Computed values

Experiment gives ZnGa2Se4 (I-4) a density of 5.21 g/cm³ (defect chalcopyrite, structure assignment uncertain). Calculations on defect chalcopyrite ZnGa2Se4 (I-4) with r2SCAN+rVV10 yield a density of 5.21 g/cc, a ΔE vs. competing phases of -28 meV/atom and an E_coh per atom of 3.41 eV per atom.
With r2SCANh, we obtain for Ta4TlLi4Cs7O16 (Pm) a density of 5.50 g/cc and a ΔE vs. competing phases of 26 meV/atom.
Calculations on Pd3Mn (P63/mmc) with r2SCAN meta-GGA yield a density of 10.41 g/cc, a ΔE vs. competing phases of 23 meV/atom, an E_coh per atom of 4.22 eV per atom and a N(EF) of 0.80 per eV per atom.
In experiments on NbAgO3 (phase not stated), the density is 6.8 g/cm³ (theoretical (X-ray) density). Calculations on NbAgO3 (R3c) with r2SCAN+rVV10 yield a density of 6.81 g/cc, a ΔE vs. competing phases of -7 meV/atom and an E_coh per atom of 5.80 eV per atom.
Calculations on MoSr3O5 (P4/mmm) with r2SCAN+rVV10 yield a density of 5.41 g/cc, an E_coh per atom of 5.73 eV per atom and a N(EF) of 0.093 per eV per atom.
Calculations on Nb5C4N (R3m) with r2SCAN meta-GGA yield a density of 7.86 g/cc, a ΔE vs. competing phases of 39 meV/atom, an E_coh per atom of 7.48 eV per atom and a N(EF) of 0.33 per eV per atom.
With r2SCAN+rVV10, we obtain for HgWS2 (P-3m1) a density of 9.27 g/cc, a ΔE vs. competing phases of 21 meV/atom and an E_coh per atom of 4.49 eV per atom.
In the lab, CdS (P63mc) shows a density of 4.82 g/cm³ (300 K). In the lab, CdS (phase not stated) shows a cohesive energy of 132 kcal/mol (four-coordinate structure). Calculations on rock-salt CdS with r2SCAN+rVV10 yield a density of 6.00 g/cc and an E_coh per atom of 2.95 eV per atom.
With r2SCAN meta-GGA, we obtain for TiNb2B4 (Immm) a density of 6.44 g/cc, a ΔE vs. competing phases of 18 meV/atom, an E_coh per atom of 6.97 eV per atom and a N(EF) of 0.18 per eV per atom.
With r2SCAN meta-GGA, we obtain for Sn5GaMn6Hf (P-6m2) a density of 8.32 g/cc, a ΔE vs. competing phases of 24 meV/atom, an E_coh per atom of 3.57 eV per atom and a N(EF) of 0.59 per eV per atom.
With optB86b-vdW, we obtain for N3H12Pb3BiTe4F4 (P3m1) a density of 5.21 g/cc and a ΔE vs. competing phases of 17 meV/atom.
With r2SCAN meta-GGA, we obtain for Ir3Co2Fe3 (R-3m) a density of 13.71 g/cc, a ΔE vs. competing phases of 58 meV/atom, an E_coh per atom of 5.71 eV per atom and a N(EF) of 0.58 per eV per atom.
Calculations on SnTi3Zr2Ra6O18 (P-3m1) with HSE06 hybrid DFT yield a density of 8.29 g/cc and a ΔE vs. competing phases of 22 meV/atom.
With r2SCAN+U, we obtain for FeScAlP3O12 (R3c) a density of 3.23 g/cc.
With r2SCAN+rVV10, we obtain for PH2F3 (Imm2) a density of 2.22 g/cc, a ΔE vs. competing phases of 76 meV/atom and an E_coh per atom of 3.52 eV per atom.
With r2SCAN meta-GGA, we obtain for SnInF6 (R-3) a density of 4.32 g/cc, a ΔE vs. competing phases of 121 meV/atom, an E_coh per atom of 3.95 eV per atom and a N(EF) of 0.20 per eV per atom.